Calculated properties

Formula; Symmetry; Case; Theory; Remark; Result
Pd6Ge2As; P31m; Pb_{Ge} center, 1 in 12; r2SCAN-L; -; DOS near EF (about ±0.4 eV) 0.277 states/eV per atom
Ti5SbP2; I4/mcm; -; PBEsol; -; DOS near EF (about ±0.4 eV) 0.657 states/eV per atom
Ni3Co3Fe; R3m; -; PBEsol; -; "cell length a 2.448 Å; lattice parameter c 42.44 Å; ρ 9.242 g cm⁻³; mean nearest-neighbour distance 2.448 Å; minimum interatomic distance 2.448 Å"
In3AgZr5; P63/mcm; In_{Ag}[0] center, 36-atom cell, from the pure elements; r2SCAN+SOC; -; E_form -0.80 eV
AlNa3As2; Ibam; V_{Al}[0] center, 48-atom cell; HSE06+SOC; -; "M_tot per cell 2.96 μB; largest local magnetic moment (spin contribution) 0.303 μB; magnitude of the largest atomic orbital magnetic moment 0.003 μB"
Ga3V5; I-4m2; H_{i}[0] center, 32-atom cell, V-rich; WC; doubtful: it includes the strain energy of another functional's geometry; E_form 0.12 eV
Y3Co; Pnma; -; BEEF-vdW; -; DOS near EF (about ±0.4 eV) 1.168 states/eV per atom
Al5ZrSc2; I4/mmm; Zr_{Sc}[0] center, 32-atom cell; r2SCAN+SOC; -; DOS near EF (about ±0.4 eV) 0.460 states/eV per atom
Ga4Al4AsPSb6; Cm; -; r2SCAN; -; "DOS near EF (about ±0.4 eV) 0.046 states/eV per atom; alloy formation enthalpy from the P3m1 parent compounds Ga2Al2AsSb3 and Ga2Al2PSb3 -0.353 meV atom⁻¹"
Al6AgCa; P4/mmm; V_{Ca}[0] center, 32-atom cell, from the pure elements; LDA; doubtful: it includes the strain energy of another functional's geometry; E_form 2.69 eV
YLi2RbCl6; R-3; -; HSE06; doubtful; conduction-band effective mass 2.07 m0
BiAt; C2/m; Sb substituting for Bi (3-fold site), 1 in 12; r2SCAN+D3(BJ); -; "cell length a 15.18 Å; unit cell dimension b 4.406 Å; lattice parameter c 10.79 Å; average bond length at the dopant site (3 nearest neighbors) 2.967 Å; lattice volume change on a per-atom basis -0.404 %"
RhPdBi4; P4/mmm; -; r2SCAN-L; -; average volume per atom 26.1 Å³ per atom
SnAl3IrY3Ge; P3; C_{i}[0] center, 27-atom cell; r2SCAN+SOC; -; DOS near EF (about ±0.4 eV) 0.315 states/eV per atom
Al2AuZr; P4/mmm; Li_{Au} center, 1 in 8; r2SCAN; -; DOS near EF (about ±0.4 eV) 0.387 states/eV per atom
RuScK2O6; Fm-3m; Sc_{Ru}[0] center, 40-atom cell, from the pure elements; LDA; doubtful: it includes the strain energy of another functional's geometry; E_form -1.21 eV